With r2SCANh, we obtain for tetragonal ZnP2 (zinc phosphide) [P41212] (remark: without LO-TO splitting) a highest-frequency Γ mode without LO–TO splitting of 491 cm-1. Calculations on monoclinic Hg2WO4 (mercury tungsten oxide) [C2/c] with r2SCANh (remark: without LO-TO splitting) yield a highest-frequency Γ mode without LO–TO splitting of 930 cm-1.